Computed values

Formula	System	Theory	Remark	CBM depth below vacuum [eV]
HgSe₂Sn	two-dimensional (2D) nanosheet	HSE06@PBE	doubtful	4.00
In2S3	sheet	DFT-LDA	-	4.45
InSbSeTe₂	two-dimensional (2D) nanosheet	HSE	doubtful	4.15
Sc₂SnTe₄	two-dimensional (2D) nanosheet	revPBE	-	4.40
HfS₃SeSn	two-dimensional (2D) nanosheet	HSE	-	6.07
PSi	two-dimensional (2D) nanosheet	LAK	-	3.79
ScBiSe2Te	sheet	PW91	doubtful	4.19
BrNZr	two-dimensional (2D) nanosheet, ε_biax = +2% in plane	HSE06@PBE	-	4.16